{"formula": "Cl4 Cs2 I2 Te1", "sg": "C2/m", "xc": "hybrid DFT (HSE06)", "calculated min. direct gap [eV]": 2.85}
{"formula": "Br6 Ca1 Cs2 Ge1", "sg": "P6₃mc", "xc": "r2SCAN+rVV10", "cell volume per atom [Å³/atom]": 35.2}
{"formula": "As1 Tb1", "sg": "Fm3̄m", "xc": "a constant relaxation time in r2SCAN with spin-orbit coupling", "undoped Seebeck coefficient at 300 K [uV/K]": -7, "Seebeck coefficient at 300 K and an electron concentration of 10²⁰ cm⁻³ in the constant relaxation time approximation [uV/K]": -9, "p-type Seebeck coefficient S (CRTA, p = 10²⁰ cm⁻³, T = 300 K) [uV/K]": -6}
{"formula": "Ca1 P2 Rh2", "sg": "I4/mmm", "xc": "r2SCAN, for the best-conducting or the mean polarisation", "ħω_p of the lowest plasmon (most conductive polarisation or polarisation average) [eV]": 17.16}
{"formula": "η-MgZn₂", "xc": "DFT (r2SCAN)", "spectral width of the hyperbolic region [eV]": 0.00, "chroma C*": 1, "L*": 91, "color coordinate a*": 0.00, "b*": -1, "minimum plasma energy over polarizations [eV]": 5.34}
{"formula": "La1 Sb1 Te1", "sg": "P4/nmm", "xc": "r2SCAN+rVV10", "cell volume per atom [Å³/atom]": 31.2}
{"formula": "CuSe2Br", "sg": "P21/c", "xc": "DD-r2SCANH with spin-orbit coupling", "minimum direct energy gap less the fundamental gap with the dielectric-dependent hybrid DD-r²SCANH [eV]": 0.04}
{"formula": "rhombohedral CaC₆", "xc": "DFT (r2SCAN)", "ΔEf [eV atom⁻¹]": -0.07}
{"formula": "Cs1 Rb1 S1", "sg": "P4/nmm", "xc": "DFT (r2SCAN)", "optical dielectric constant calculated with r2SCAN": 3.45}
{"formula": "Au3 Bi2 Tl1", "sg": "P6̄m2", "xc": "DFT (r2SCAN)", "cell volume per atom [Å³/atom]": 25.9}
{"formula": "Br9 Na3 Sb2", "sg": "C2", "xc": "r2SCAN+rVV10", "density [g/cm3]": 3.88, "energy relative to the most stable decomposition products [meV per atom]": 66}
{"formula": "Ag1 Bi1 O2", "sg": "R3̄m", "xc": "hybrid DFT (HSE06)", "calculated min. direct gap [eV]": 3.02, "density [g/cm3]": 7.87}
{"formula": "Ag1 Pb1 S3 Sc1", "sg": "Imm2", "xc": "DFT (r2SCAN)", "high-frequency relative permittivity": 8.81, "lowest optic-mode frequency ω_opt,min [cm-1]": 38, "highest Γ-point phonon frequency including LO–TO splitting [cm-1]": 325, "highest principal index of refraction": 3.07, "maximum principal-axis Born charge Z* for Sc [e]": 4.95}
{"formula": "Cd1 La3 N1", "sg": "Pm3̄m", "xc": "r2SCAN+rVV10", "density [g/cm3]": 6.75, "energy relative to the most stable decomposition products [meV per atom]": 12, "cohesive energy per atom [eV atom⁻¹]": 4.61, "density of states at the Fermi energy [per eV per atom]": 0.77}
{"formula": "testibiopalladite (PdSbTe)", "xc": "DFT (r2SCAN)", "ΔEf [eV atom⁻¹]": -0.37}
{"formula": "Nb1 O7 Sm3", "sg": "C222₁", "xc": "DFT (r2SCAN)", "remark": "4f moments left out", "magnetic moment per atom [μ_B/atom]": 0.00}
{"formula": "LuGaF6", "sg": "P42/mcm", "xc": "DFT (r2SCAN)", "magnetic moment per atom [μ_B/atom]": 0.00}
{"formula": "B1 Be1 K1 O3", "sg": "P6₃/m", "xc": "DFT (r2SCAN)", "high-frequency relative permittivity": 2.44}
{"formula": "Br1 Cl1 F1 Rb1", "sg": "P4mm", "xc": "DFT (r2SCAN)", "magnetic moment per atom [μ_B/atom]": 0.00}
{"formula": "HgTl3Bi", "sg": "R3m", "xc": "r2SCAN+rVV10", "ΔEf [eV atom⁻¹]": 0.00}
{"formula": "Ho2 O6 Ti1 Zn1", "sg": "P2₁/c", "xc": "DFT (r2SCAN)", "density [g/cm3]": 7.97, "energy relative to the most stable decomposition products [meV per atom]": 21}
{"formula": "Zr4Ni4Pb3Bi", "sg": "P-43m", "xc": "linear response in r2SCAN", "electron-phonon mass enhancement parameter λ at the r2SCAN level": 0.14}
{"formula": "K1 S2 Tm1", "sg": "R3̄m", "xc": "hybrid DFT (HSE06)", "remark": "4f levels left out", "calculated band gap [eV]": 3.32}
{"formula": "F1 Sm1 Te1", "sg": "P4/nmm", "xc": "r2SCAN+rVV10", "shear modulus [GPa]": 44.3, "modulus of elasticity in tension [GPa]": 112}
{"formula": "tetragonal PbTiO₃", "case": "temperature: 300, carriers: holes, doping: 19", "xc": "r2SCAN's bands with HSE06's correction to the gap (without spin-orbit coupling)", "calculated band gap of the band structure used [eV]": 3.21}
{"formula": "B2 C1 Ce1 Co2", "sg": "I4/mmm", "xc": "anisotropic Eliashberg theory in PBEsol", "anisotropic Eliashberg Tc [K]": 0.0}
{"formula": "Ba2 Bi2 Zn1", "sg": "Ibam", "xc": "r2SCAN+rVV10", "magnetic moment per atom [μ_B/atom]": 0.00}
{"formula": "CsTlSe", "sg": "P63mc", "xc": "r2SCAN, of the electrons alone, at long wavelengths", "n": 2.332, "optical birefringence": 0.235}
{"formula": "H2 Hf2 Zn1", "sg": "I4/mmm", "xc": "DFT (r2SCAN)", "density [g/cm3]": 11.46, "energy relative to the most stable decomposition products [meV per atom]": 37, "cohesive energy per atom [eV atom⁻¹]": 4.17, "density of states at the Fermi energy [per eV per atom]": 0.39}
{"formula": "Br2 Zr1", "sg": "Pmn2₁", "xc": "r2SCAN+rVV10", "magnetic moment per atom [μ_B/atom]": 0.00}
{"formula": "ZrNiSi3", "sg": "Cmmm", "xc": "DFT (r2SCAN)", "vF [10⁵ m/s]": 5.68}
{"formula": "Ge2 Li1 N3", "sg": "Cmc2₁", "xc": "r2SCAN+rVV10", "ΔEf [eV atom⁻¹]": -0.47}